Simulation summary

When an In atom (bonded to 5 O at 2.07 to 2.33 Å) in non-crystalline In–Ga–Zn oxide with [In]:[Ga]:[Zn] = 4:1:1 (quenched sample no. 2, free of defects) is calculated with LAK on r2SCAN geometries (remark: such values missed their lab check, which had only other elements; a learned potential made the glass), the C_Q(¹¹⁵In) is -273 MHz.
When an In atom (bonded to 5 O; 3.02 Å from the defect) at an O vacancy holding one H (charge -1; as H on metal; the missing O was bonded to 1 In, 1 Ga and 2 Zn; nearest metals Zn at 1.9 Å, Zn at 2.1 Å, In at 2.7 Å, Ga at 2.7 Å and Zn at 3.1 Å) in non-crystalline InGaZnO4 is calculated with LAK on r2SCAN geometries (remark: such values missed their lab check, which had only other elements; a learned potential made the glass; metals trap two of the electrons, and in HSE06 such forms are almost never as stable as charge +1), the C_Q(¹¹⁵In) is 234 MHz.